Crystal  Space group  Method  Result
Dy2Co12P7  P-6  DFT (r2SCAN)  plasma frequency 1.42 eV; root-mean-square Fermi velocity 1.67 ×10⁵ m/s; interconnect figure of merit ρλ 47.3 ×10⁻¹⁶ Ω m²; minimum plasma frequency 1.37 eV; ωp,max 1.50 eV; ρ × λ (best axis) 40.4 ×10⁻¹⁶ Ω m²
cubic Al2Er3Ni6  Im-3m, no. 229  DFT (r2SCAN)  average QTAIM charge of Er 1.32 e; average QTAIM charge of Ni -1.07 e; average QTAIM charge of Al 1.21 e
orthorhombic AuPtY2  Pmc2_1, no. 26  DFT (r2SCAN)  width of the hyperbolic region 0.00 eV; average interband ε₂ between 800 and 2500 nm 38
InTeCl  P21/c  r2SCAN+rVV10  bandgap pressure coefficient αP -4.7 meV/GPa; calculated band gap volume deformation potential 0.08 eV; calculated derivative of the smallest direct gap with respect to ln V -0.11 eV; bulk modulus (K) 17.5 GPa
Ru3ZnAl4  P4/mmm  DFT (r2SCAN)  4d-projected electron count per Ru site in the occupied bands 7.7; centre of gravity of the occupied Ru 4d states with respect to the Fermi energy -2.34 eV; 3d-projected electron count per Zn site in the occupied bands 9.9; centre of gravity of the occupied Zn 3d states with respect to the Fermi energy -8.17 eV; 3p-projected electron count per Al site in the occupied bands 2.1; centre of gravity of the occupied Al 3p states with respect to the Fermi energy -4.18 eV
monoclinic AuCa4In  P2_1/m, no. 11  DFT (r2SCAN)  average QTAIM charge of Ca 1.25 e; average QTAIM charge of Au -2.39 e; average QTAIM charge of In -2.62 e
orthorhombic Ta3Zr  Cmmm, no. 65  DFT (r2SCAN)  imaginary part of the interband dielectric function at 3 eV 14; imaginary part of the interband dielectric function at 5 eV 15
rhombohedral Ba6Rh2S  R-3, no. 148  DFT (r2SCAN)  mean Bader atomic volume of barium 44.8 Å^3; mean Bader atomic volume of rhodium 43.5 Å^3; mean Bader atomic volume of sulfur 39.1 Å^3
KPt2Pb2  C2/m  DFT (r2SCAN)  average QTAIM charge of K 0.79 e; average QTAIM charge of Pt -0.77 e; average QTAIM charge of Pb 0.38 e
Mn2AlC  P63/mmc  DFT (r2SCAN)  magnetization M 0.00 μB per atom
rhombohedral Mn3Ta  R-3m, no. 166  DFT (r2SCAN)  mean Bader atomic volume of tantalum 16.6 Å^3; mean Bader atomic volume of manganese 13.0 Å^3
hexagonal B2PTa3  P6_3/mmc, no. 194  DFT (r2SCAN)  shear elastic modulus 162 GPa; Young's modulus 397 GPa; Poisson's ratio σ 0.22; ρ 12.4 g cm⁻³; bulk modulus (K) 239 GPa; elastic anisotropy index Aᵁ 0.38
Pd2Ag5Au2  P-1  DFT (r2SCAN)  R at λ = 450 nm 52 %; R at λ = 550 nm 57 %; R at λ = 633 nm 63 %; R at λ = 650 nm 65 %
Li2PbPuCl8  P-1  r2SCAN+rVV10  NN Li–Cl separation 2.32 angstrom; NN Pu–Cl separation 2.57 angstrom; NN Pb–Cl separation 2.82 angstrom
tetragonal GaMgSn2  P4/mmm, no. 123  DFT (r2SCAN)  11 component of the elastic stiffness tensor in Voigt notation 58.6 GPa; 12 component of the elastic stiffness tensor in Voigt notation 51.5 GPa; 13 component of the elastic stiffness tensor in Voigt notation 46.2 GPa; 33 component of the elastic stiffness tensor in Voigt notation 55.3 GPa; 44 component of the elastic stiffness tensor in Voigt notation 12.5 GPa; 66 component of the elastic stiffness tensor in Voigt notation 12.0 GPa
hexagonal BaIr  P6_3/mmc, no. 194  r2SCAN+rVV10  site-resolved magnetic moment (Ba) 0.04 μ_B
triclinic KSSbSe  P-1, no. 2  r2SCAN+rVV10  45 component of the elastic stiffness tensor in Voigt notation 6.2 GPa; 46 component of the elastic stiffness tensor in Voigt notation -1.1 GPa; 56 component of the elastic stiffness tensor in Voigt notation -0.7 GPa
NiCl6F2  C2/m  r2SCAN+U+rVV10  average QTAIM charge of Ni 1.45 e; average QTAIM charge of Cl -0.01 e; average QTAIM charge of F -0.71 e
orthorhombic BiHf  Pmmn, no. 59  r2SCAN+rVV10  principal EFG component Vzz at the Hf site 15.7 ×10²¹ V/m²; asymmetry parameter of the electric field gradient at Hf 0.96; Hf quadrupolar coupling magnitude 1275 MHz; highest ν_NQR(Hf) 246 MHz; principal EFG component Vzz at the Bi site -39.9 ×10²¹ V/m²; asymmetry parameter of the electric field gradient at Bi 0.83
rhombohedral BCa2GePd6  R-3m, no. 166  DFT (r2SCAN)  11 component of the elastic stiffness tensor in Voigt notation 176 GPa; 12 component of the elastic stiffness tensor in Voigt notation 72.7 GPa; 13 component of the elastic stiffness tensor in Voigt notation 96.8 GPa; 33 component of the elastic stiffness tensor in Voigt notation 164 GPa; 44 component of the elastic stiffness tensor in Voigt notation 37.0 GPa; 14 component of the elastic stiffness tensor in Voigt notation -16.0 GPa
Sc5MgRh4  P4/mmm  DFT (r2SCAN)  R at λ = 450 nm 33 %; R at λ = 550 nm 44 %; R at λ = 633 nm 54 %; R at λ = 650 nm 55 %
olivine GeMn2S4  -  DFT (r2SCAN)  band center ε_3p − E_VBM of occupied S states -3.47 eV
tetragonal F2InMoO  P4/mmm, no. 123  r2SCAN+U  B/G 2.67; longitudinal speed of sound 5.30 km s⁻¹; speed of sound (transverse waves) 2.65 km s⁻¹; average elastic wave velocity vm 2.97 km s⁻¹; TD 359 K; κph,min 0.97 W/(m·K)
orthorhombic EuKTe3Zn  Cmcm, no. 63  r2SCAN+rVV10  mean atomic volume 33.5 Å³ per atom
orthorhombic LiRh3  Imm2, no. 44  DFT (r2SCAN)  average QTAIM charge of Li 0.85 e; average QTAIM charge of Rh -0.28 e
orthorhombic BaCr2S4  Pmmn, no. 59  r2SCAN shifted to the HSE06 gap  calculated excess of the optical onset over the energy gap 0.05 eV; photon energy hν at the 10 per micron onset of direct absorption 2.61 eV; direct absorption coefficient at 589 nm 0.00 per μm; ideal solar cell efficiency for a 0.5 μm thick absorber with direct absorption only 11.9 %
tetragonal Al2Hf2Sc  P4/mbm, no. 127  DFT (r2SCAN)  site-resolved magnetic moment (Sc) 0.13 μ_B; site-resolved magnetic moment (Hf) 0.04 μ_B
CsCoTiSe3  P21/m  r2SCAN+rVV10 shifted to the HSE06 gap  n(0) 3.19; electronic contribution to the dielectric constant 10.1; 589 nm refractive index 3.03; birefringence Δn at long wavelengths 1.004; 589 nm birefringence 0.171; photon energy hν at the 1 per micron onset of direct absorption 0.98 eV
orthorhombic Cu2GaPdSr  Imm2, no. 44  DFT (r2SCAN)  CIE 1976 lightness 83; a* coordinate in CIELAB color space 2; CIE 1976 b* coordinate 7; C*ab 7
orthorhombic Cs2P4SiZn3  C222, no. 21  r2SCAN with spin–orbit coupling  spin splitting of the valence band 0.00 meV; valence-band linear Rashba/Dresselhaus spin-splitting coefficient 0.06 eV Å; conduction-band spin splitting 0.00 meV
Ti6AlSn  P-6m2  DFT (r2SCAN)  resistivity × MFP, worst axis 30.2 ×10⁻¹⁶ Ω m²
tetragonal CuPd2Ti  P4/mmm, no. 123  DFT (r2SCAN)  Pd quadrupolar coupling magnitude 77.3 MHz; highest ν_NQR(Pd) 23.2 MHz; principal EFG component Vzz at the Cu site 5.33 ×10²¹ V/m²; asymmetry parameter of the electric field gradient at Cu 0.00; Cu quadrupolar coupling magnitude 28.3 MHz; highest ν_NQR(Cu) 14.2 MHz